GGA-PBEsol run on WGeSi (P4/mmm) finished: mean atomic volume = 14.1 Å³ per atom
r2SCAN+rVV10 run on WVS2Se2 (P3m1) (remark: doubtful: it includes the strain energy of another functional's geometry) finished: formation energy = -0.87 eV atom⁻¹
PET-OMat-S (machine-learned potential) run on β-Ge3N4 (P6_3/m), neutral Ge_N center (site 2 of 2), 28-atom supercell, Ge-rich conditions finished: formation enthalpy = 3.97 eV
GGA-PBE run on MgZnO2 (C2/m) finished: calculated band gap = 2.15 eV [expt.: Mg0.5Zn0.5O (alloy): band gap 4.5 eV (film, metastable solid solution)]
GGA-PBEsol run on HfZrGe2O8 (C2), neutral Hf_Ge center (site 1 of 2), 24-atom supercell, referenced to the pure elements (remark: doubtful: it relaxed to a cell whose proportions differ from the given one's by over 8%) finished: formation enthalpy = -4.95 eV
PBE+D3(BJ) run on GeSSe (P3m1) finished: formation energy = -0.25 eV atom⁻¹
r²SCAN run on K2NO8I (I-4m2) (remark: doubtful: the average over energy may be far from the value at the Fermi level itself, and can even change the other way) finished: average DOS within approximately ±0.4 eV of the Fermi level = 0.635 states/eV per atom
GGA-PBEsol run on low cristobalite (SiO2), (001) slab, film 8.6 angstroms in thickness finished: ionisation energy = 7.94 eV [expt.: SiO2 (amorphous): ionisation energy 9.4 eV]